DFT results

Compound  Space group  Theory  Reflectivity at 450 nm [%]  Reflectivity at 550 nm [%]  Reflectivity at 633 nm [%]  Reflectivity at 650 nm [%]
AlPt₃La₂Si₄  P-4m2  r²SCAN  46  45  45  46